Simulation summary

Formula; Symmetry; Case; Theory; Calculated electronic band gap [eV]
WSSe; -; sheet, -2% biaxial strain in its plane; r²SCAN+SOC; 1.60
ordered Ge1.5Si1.5N4; P-6; biaxial ε∥ = +2.4%, (11-20) plane; PBE0@PBE; 4.67
Hf3WC4; Pm-3m; -; rSCAN; 0.00
ordered Si0.75Sn0.25; Fm-3m; -; WC; 0.00
NiCO3; R-3c; -; DFT-r2SCAN; 2.98
MnPdAs; P-62m; -; DFT-PBE; 0.00
SnGeSe2; R-3m; -; WC; 0.00
HfSiC2; P63mc; at 5 GPa; HSE06@PBE; 1.75
Mo6PbSe4S4; P-1; biaxial ε∥ = +1%, (001) plane; WC; 0.00
ordered AlP0.25As0.75; Amm2; +2.25% biaxial (001) strain at constant perpendicular cell length; DFT-PBEsol; 1.24
Sr2BiNbO6; Pmm2; pressure: 8 GPa; DFT-PBE; 0.67
Ta2NbSi6; C222; biaxial ε∥ = +1%, (001) plane; BLYP; 0.00
Ga2Al3P4As; R3m; -; DFT-PBE; 1.16
3C-germanium carbide; -; biaxial ε∥ = -2.25%, (110) plane; HSE06@PBE; 2.10
zinc-blende SnC; F-43m; -; PBE0@PBE; 2.11
NaBaInP2; P-4m2; -; DFT (LDA); 0.00